| formula | symmetry | system | functional | remark | electronic density of states near the Fermi level (within about 0.2 eV) [states/eV per atom] |
|---|---|---|---|---|---|
| In4NSb3 | I222 | at 4 GPa | MS-PBEl | doubtful: the k-mesh, or the interpolation on it, may be too coarse | 0.456 |